magnesium iridium silicide Mg2Ir3Si [Cmmm, #65] by r²SCAN => Ir 5d partial density of states at the Fermi level per eV per Ir atom 0.21, Si 3p partial density of states at the Fermi level per eV per Si atom 0.10
RhIrIn2 intermetallic [P4/mmm, #123] by r²SCAN => Rh 4d partial density of states at the Fermi level per eV per Rh atom 0.71, Ir 5d partial density of states at the Fermi level per eV per Ir atom 0.52, In 5s partial density of states at the Fermi level per eV per In atom 0.021, In 5p partial density of states at the Fermi level per eV per In atom 0.16
Ba3NSe [C2/c, #15] by r²SCAN+rVV10 => Ba 5d partial density of states at the Fermi level per eV per Ba atom 0.037, N 2p partial density of states at the Fermi level per eV per N atom 0.006, Se 4p partial density of states at the Fermi level per eV per Se atom 0.008
terbium platinum germanide TbPtGe [Pnma, #62] by r²SCAN => Tb 5d partial density of states at the Fermi level per eV per Tb atom 0.48, Pt 5d partial density of states at the Fermi level per eV per Pt atom 0.24, Ge 4s partial density of states at the Fermi level per eV per Ge atom 0.027, Ge 4p partial density of states at the Fermi level per eV per Ge atom 0.38
NiPdSn4 [P4/mmm] by r²SCAN => Ni 3d partial density of states at the Fermi level per eV per Ni atom 0.43, Pd 4d partial density of states at the Fermi level per eV per Pd atom 0.18, Sn 5s partial density of states at the Fermi level per eV per Sn atom 0.098, Sn 5p partial density of states at the Fermi level per eV per Sn atom 0.27
CuSbAs2 [I-42d, #122] by r²SCAN+rVV10 => Cu 3d partial density of states at the Fermi level per eV per Cu atom 0.049, Sb 5s partial density of states at the Fermi level per eV per Sb atom 0.029, Sb 5p partial density of states at the Fermi level per eV per Sb atom 0.026, As 4s partial density of states at the Fermi level per eV per As atom 0.008, As 4p partial density of states at the Fermi level per eV per As atom 0.11
tantalum cobalt boride TaCo4B2 [Cmmm, #65] by r²SCAN => Ta 5d partial density of states at the Fermi level per eV per Ta atom 0.38, Co 3d partial density of states at the Fermi level per eV per Co atom 0.67, B 2p partial density of states at the Fermi level per eV per B atom 0.12
strontium magnesium zinc germanide Sr2MgZn3Ge4 [P-4m2, #115] by r²SCAN => Sr 4d partial density of states at the Fermi level per eV per Sr atom 0.16, Zn 3d partial density of states at the Fermi level per eV per Zn atom 0.014, Ge 4s partial density of states at the Fermi level per eV per Ge atom 0.038, Ge 4p partial density of states at the Fermi level per eV per Ge atom 0.42